At the r²SCAN+rVV10 level, a surface O atom (bonded to 3 Hf, and to Mo of the adsorbate; 1.6 Å below the adsorbate-free surface's top heavy atom) beside the adsorbed product of the step O-H* + O-MoO2Cl* → (O)2MoO2* + HCl (earlier: MoO2Cl2 binds at O-H and loses Cl as HCl) on hydroxylated monoclinic HfO2(-111), with 2.3 terminal OH and 2.3 bridging OH per nm² (coverage 0.76 per nm²) (remark: the product may have lower forms) shows a shortest O-Hf bond distance of 2.10 Å, a length of the longest oxygen–hafnium bond of 2.16 Å and an interatomic distance of the O-Mo bond (substrate to adsorbate) of 2.41 Å.